{"compound": "ZrGaAl2", "space_group": "I4/mmm, #139", "method": "DFT (PBEsol)", "lowest zone-center optical phonon frequency (negative if imaginary) [cm-1]": 79.28, "phonon contribution to the basal-plane electrical resistivity at 300 K [μΩ cm]": 11.28, "e-ph resistivity at 300 K (I ∥ c) [μΩ cm]": 12.63, "electron-phonon coupling constant λ": 0.231, "electron mean free path λ (300 K) [nm]": 13.96}